Computed values

| formula | symmetry | system | measured | functional | remark | result |
|---|---|---|---|---|---|---|
| PbZnTe2 | R-3m | - | - | DFT-LDA | - | density of states N(E) averaged over approximately EF ± 0.2 eV 0.188 states/eV per atom; avg. Fermi velocity vF 6.085 10⁵ m/s |
| CuSb4 | Ccce | - | - | DFT (PBE) | doubtful | density of states N(E) averaged over approximately EF ± 0.2 eV 0.434 states/eV per atom |
| Ti3C2 | P6_3/mmc | at 8 gigapascals | - | DFT (r2SCAN) | doubtful | density of states N(E) averaged over approximately EF ± 0.2 eV 0.267 states/eV per atom |
| bct indium | - | - | shear modulus = 3.73 GPa (face-centred tetragonal), Young's modulus = 10.8 GPa (annealed), C11 = 45.35 GPa (tetragonal, single crystal, 300 K, adiabatic), C12 = 39.44 GPa (tetragonal) | DFT (PBEsol) | - | density of states N(E) averaged over approximately EF ± 0.2 eV 0.464 states/eV per atom; avg. Fermi velocity vF 14.71 10⁵ m/s; G_VRH 4.44 GPa; VRH Young's modulus 12.87 GPa; elastic constant C11 47.00 GPa; elastic constant C12 38.85 GPa |
| Co4HfTaGe4 | Cmmm | - | - | DFT (PBEsol) | - | density of states N(E) averaged over approximately EF ± 0.2 eV 0.583 states/eV per atom |
| LaH3 | Fm-3m | -1% uniaxial strain along [110] | - | revPBE | doubtful | density of states N(E) averaged over approximately EF ± 0.2 eV 0.020 states/eV per atom |
| C15 Au2Na | - | ε_[110] = -0.75%, uniaxial | - | DFT (PBEsol) | - | density of states N(E) averaged over approximately EF ± 0.2 eV 0.227 states/eV per atom; strain energy 0.234 meV per atom; applied uniaxial stress (σ > 0 for tension) -0.768 GPa |
| TiTaN2 | I4_1/amd | - | - | DFT (r2SCAN) | - | density of states N(E) averaged over approximately EF ± 0.2 eV 0.419 states/eV per atom; energy relative to the R-3m phase -10.23 meV per atom |